DFT results

- (110) IrNi4Zn5 surface (No. 123), slab thickness = 6.2 Å: BEEF-vdW (remark: doubtful: it includes the strain energy of another functional's geometry) specific surface energy 1.5 J/m^2
- hexagonal YGaO3 (No. 185), Ti_Y defect (site 1 of 2), substitution level 1/6: hybrid DFT (HSE06) (remark: doubtful: it includes the strain energy of another functional's geometry) substitution energy E_sub 2.1 eV
- ordered In0.6Ga0.4N (No. 8), neutral V_In defect (site 3 of 3), cell size N_atoms = 30: DFT (PBEsol) mean outward NN displacement Δr around the defect 0.111 Å, largest displacement magnitude among host-lattice atoms 0.187 Å
- Ti3NbPt12 (P4/mmm), neutral Ti-on-Pt antisite (site 2 of 5), 32-atom cell, from the pure elements: DFT (PBEsol) E_f -0.9 eV
- strontium pyrotantalate (No. 12): hybrid DFT (HSE06) avg. distance from Sr to its 6 NNs 2.496 Å
- (11-20) RbKZn2P2 surface (No. 164), slab thickness = 6.1 Å: DFT (PBEsol) specific surface energy 0.6 J/m^2
- GeS (Amm2), Sn substituting for Ge (4-fold site), 1 in 12: HISS density of states within about 0.4 eV of the Fermi energy 0.029 states/eV per atom
- (100) CaAuGa surface (No. 12), slab thickness = 7.7 Å: HSEsol calculated band gap 0.0 eV
- ZrSn3O8 (No. 121): DFT (PBEsol) calculated band gap 1.9 eV
- (100) ScRhCuSi2 surface (No. 119), slab thickness = 5.7 Å: SOGGA work function Φ 4.4 eV
- Ag2In2Te3Se (No. 7): hybrid DFT (HSE06) mean atomic volume 33 A^3/atom
- (010) MgCdZnSe3 surface (No. 44), slab thickness = 8.3 Å: PBEsol+D3(BJ) (remark: doubtful: it includes the strain energy of another functional's geometry) specific surface energy 0.6 J/m^2
- (110) Mn2FeGe surface (No. 216), slab thickness = 10.0 Å: DFT (PBEsol) (remark: doubtful) density of states within about 0.2 eV of the Fermi energy 0.914 states/eV per atom, spin polarization around the Fermi energy 11.91 %, largest atomic spin magnetic moment 2.852 μ_B
- θ-manganese mononitride, In_Mn defect, substitution level 1/16: vdW-DF2 density of states within about 0.4 eV of the Fermi energy 0.416 states/eV per atom, spin polarization around the Fermi energy 0.17 %, net spin magnetisation per cell 4.194 μ_B, largest atomic spin magnetic moment 3.254 μ_B
- (100) PtAl3 surface (No. 62), slab thickness = 6.8 Å: AM05 density of states within about 0.2 eV of the Fermi energy 0.191 states/eV per atom
- (100) dirubidium chromium tetrachloride surface (No. 139), slab thickness = 9.9 Å: r2SCAN+rVV10 net spin moment 0.6 μB per atom